[r2SCAN] monoclinic ordered Hf0.25Ti0.75C [C2/m], (31-1) surface (remark: on (31−1), O next to Hf, H to C and Hf): dissociation barrier of adsorbed H2O (r2SCAN) = 0.32 eV, H2O dissociation TS energy (r2SCAN) = -0.465 eV
[r2SCAN] hexagonal intermetallic Zr5AgPb3 [P63/mcm] (remark: the magnetic order is undecided): maximum local moment m_max = 0.04 μ_B, J_s = 0.02 T, abs((N_↑ − N_↓)/(N_↑ + N_↓)) at E_F = 0.00 %, energy change from FM to the most stable non-FM ordering = 0.0 meV per magnetic atom
[r2SCAN] brookite titanium dioxide: optical dielectric constant calculated with r2SCAN = 6.37 [measured: TiO2 (rutile, P42/mnm): electronic permittivity 7.37 (weighted mean over directions)]
[r²SCAN+rVV10] monoclinic ZnMnIn4S8 (zinc manganese indium sulfide) [Cm]: mean atomic volume = 22.9 A^3/atom